{"compound": "Sn3TiSSe7", "space_group": "Pm", "method": "r2SCAN+D3(BJ)", "enthalpy of formation [eV/atom]": -0.64}